DFT-r2SCAN predicts that WRu27Si26 in Pm-3m has a volume of 13 Å³/atom.
r²SCAN+U predicts that LiCrTc2O6 in R3 has a volume of 10 Å³/atom.
DFT-r2SCAN predicts that Au2Si3Bi in P1 has a volume of 22 Å³/atom.
DFT-r2SCAN gives LiHfPtAl in F-43m a volume of 16 Å³/atom.
r²SCAN+rVV10 gives Hg3As4O12Br2 in P-1 a volume of 14 Å³/atom.
r²SCAN+rVV10 predicts that CoScVS4 in Imma has a volume of 19 Å³/atom.
DFT-r2SCAN predicts that calcium zirconium borate (CaZr(BO3)2) in R-3 has a volume of 11 Å³/atom.
DFT-r2SCAN gives ordered Sr0.5Ca0.5O in P-3m1 (no spin) a volume of 15 Å³/atom.
DFT-r2SCAN predicts that NaSrNbVO6 in Fdd2 has a volume of 12 Å³/atom.
r²SCAN+U gives Mn2VF6 in P4_2/mnm a volume of 13 Å³/atom.
r²SCAN+U predicts that LiMg5Ni2O8 in Immm has a volume of 9 Å³/atom.
r²SCAN+rVV10 gives Na17Nd11Bi8O36 in Cm a volume of 15 Å³/atom.
r²SCAN+rVV10 gives AgSi2Te4 in C2 (no spin) a volume of 29 Å³/atom.
r²SCAN+rVV10 predicts that YBiCoS5 in P1 has a volume of 20 Å³/atom.
DFT-r2SCAN gives Sr2Mg3O5 in C2/m a volume of 13 Å³/atom.
DFT-r2SCAN gives Fe5Co3 in Im-3m a volume of 11 Å³/atom.